Simulation summary

RbCsGeOSeS in C2/m, #12 | r²SCAN+rVV10 | volume 30.7 Å³ per atom
CmBr4 in P-1, #2 | r²SCAN+rVV10 | hole density of states mass 6.9 m_e | effective density of valence states at 300 K 4.5e+20 per cm³ | distance to the next valence band of its spin 0.03 eV
TmHo2CeN4 in P2/m, #10 | r²SCAN | volume 14.6 Å³ per atom
Ti8C2N in C2/m, #12 | r²SCAN | states at the Fermi level per eV per atom of its element (Ti 3d) 0.78 | states at the Fermi level per eV per atom of its element (C 2p) 0.094 | states at the Fermi level per eV per atom of its element (N 2p) 0.044